NiSiP2 (P-4m2) by GGA-PBEsol => K0 119 GPa
Rh5Zn (Cmmm) by PET-OMAD-S (machine-learned potential) => K0 238 GPa
ordered Hf0.5Zr0.5Pd2 (F-43m) by MACE-MPA-0 (machine-learned potential) => K0 161 GPa
ordered AlP0.5As0.5 (Pmn2_1) by GFN1-xTB (tight binding) => K0 69 GPa
Mg2HgO3 (I4/mmm) by GGA-PBEsol => K0 144 GPa
Ba3As3P3N8O6 (P1) by GGA-PBEsol (remark: doubtful: the cell isn't fully relaxed) => K0 79 GPa
Ag2ZnSiSTe3 (Cm) by HISS => K0 50 GPa
ordered Ba0.2Ca0.8O (C2/m) by rigid-ion Morse (force field) => K0 97 GPa
Nb6Ga2C (P4/mmm) by MACE-MPA-0 (machine-learned potential) => K0 196 GPa
Cd3Zn5S8 (P3m1) by GGA-PBEsol => K0 70 GPa
SrMgSi3 (I-4m2) by GGA-PBEsol => K0 57 GPa
HfPtZn (P-62m) by PET-OMat-S (machine-learned potential) => K0 152 GPa
SrMgZn2Si2 (P-3m1) by HSE => K0 58 GPa
AlVO4 (aluminium vanadate) (F-43m) by CHGNet 0.3.0 (machine-learned potential) => K0 80 GPa
K2CdThTeS3 (Pm) by GGA-PBEsol => K0 32 GPa
NaCd2GaO4 (I-42m) by GGA-PBEsol => K0 82 GPa
Ru2Ge (Immm) by AM05 => K0 251 GPa
HfLiZn (P-6m2) by PET-OMat-S (machine-learned potential) => K0 67 GPa
Co9Ni2Ir (P-62m) by GGA-PBEsol => K0 248 GPa
Ta2W3CN4 (P-6m2) by PET-OMat-S (machine-learned potential) => K0 335 GPa
Hf2TiRh3 (P4/mmm) by PET-OMat-S (machine-learned potential) => K0 179 GPa
Rh2InSn3 (Fmm2) by MACE-MPA-0 (machine-learned potential) => K0 100 GPa
Li4BaAs2 (R-3m) by SevenNet-0+D3(BJ) (machine-learned potential) => K0 39 GPa
YCu3Zn2 (Cmmm) by GGA-PBEsol => K0 114 GPa